RbCdCO₃F (space group P6̄m2), lattice parameters set to KCdCO₃F values
functional: r2SCAN
mean nearest-neighbour (NN) spacing: 1.761 Å
mean bond length between the Rb site and its 9 nearest neighbours: 2.808 Å

Cd8SeS3Te4 (space group C2), on the lattice of Hg8SeS3Te4
functional: r2SCAN
mean nearest-neighbour (NN) spacing: 2.653 Å
mean bond length between the Cd site and its 4 nearest neighbours: 2.727 Å

PdCo3 (space group P63/mmc), spins 120° order
functional: PBEsol
mean nearest-neighbour (NN) spacing: 2.461 Å

HfZrCo₂Zn₂ (space group Amm2), shear strain of +1.5% between the [010] and [100] directions
functional: r2SCAN
mean nearest-neighbour (NN) spacing: 2.549 Å
d_min(Zr–first shell): 2.642 Å
maximum first-shell bond length around zirconium: 3.333 Å

V₂GaB (space group P6₃/mmc), lattice parameters set to V₂GaC values
functional: r2SCAN
mean nearest-neighbour (NN) spacing: 2.195 Å
mean bond length between the B site and its 6 nearest neighbours: 2.045 Å

Cs₂K₂Zn₄Sb₃P (space group Cm), under uniaxial strain of +2.4% in the [001] direction, other dimensions fixed
functional: HSE06
mean nearest-neighbour (NN) spacing: 2.958 Å
d_min(Cs–first shell): 3.863 Å
maximum first-shell bond length around cesium: 4.602 Å

MgZn₅S₆ (space group C222), under uniaxial strain of -3% in the [001] direction, other dimensions fixed
functional: r2SCAN
mean nearest-neighbour (NN) spacing: 2.320 Å
d_min(Mg–first shell): 2.396 Å
maximum first-shell bond length around magnesium: 2.396 Å

Pt₃NiS₈ (space group R3̄m), (101̄0)-plane biaxial strain: +2.4%, cell clamped out of plane
functional: HSE06+D3
mean nearest-neighbour (NN) spacing: 2.313 Å
d_min(S–first shell): 2.269 Å
maximum first-shell bond length around sulfur: 2.380 Å

Fe5B2Ga (space group I4/mcm), on the lattice of Fe5B2Si
functional: PBEsol
mean nearest-neighbour (NN) spacing: 2.093 Å
mean bond length between the Ga site and its 10 nearest neighbours: 2.404 Å

ThNI, sheet
functional: PBEsol
mean nearest-neighbour (NN) spacing: 2.713 Å
out-of-plane distance between the outermost atoms: 6.179 Å
unit-cell edge length a: 4.069 Å
mean bond length between the Th site and its 4 nearest neighbours: 2.331 Å

Gd₂CN₂O₂ (space group P3̄m1), lattice parameters set to Nd₂CN₂O₂ values
functional: PBEsol
mean nearest-neighbour (NN) spacing: 1.843 Å
mean bond length between the Gd site and its 7 nearest neighbours: 2.438 Å

orthorhombic inverse perovskite Sr₃SiO, shear strain of +2.25% between the [010] and [001] directions
functional: r2SCAN
mean nearest-neighbour (NN) spacing: 2.683 Å
d_min(Sr–first shell): 2.554 Å
maximum first-shell bond length around strontium: 2.573 Å